First-principles data

crystal & space group & case & method & remark & result \\
\hline
HgSnBi$_{2}$ & #225 & - & HISS+SOC & doubtful & average DOS within approximately ±0.2 eV of the Fermi level 0.578 states/eV per atom; average electron speed at the Fermi level 7.449 10⁵ m/s \\
Ga7As6Sb & I-4m2 & neutral Ga vacancy (site 4 of 4), 28-atom cell, from the pure elements & r2SCAN+SOC & doubtful: it includes the strain energy of another functional's geometry & formation energy 3.7 eV \\
Mn$_{2}$Co$_{3}$Si & #65 & - & PBEsol & - & lowest optical-branch frequency at the BZ center (negative for an imaginary mode) 137.5 1/cm \\
PuOF & #129 & (100)-oriented surface, 7.8 Å slab & PBEsol & - & net magnetic moment μ 1.7 μB per atom \\